Computed values

r²SCAN+rVV10 run on La4YSe5 in I4/mmm, No. 139 finished: density of states within about 0.2 eV of the Fermi level = 0.579 states/eV per atom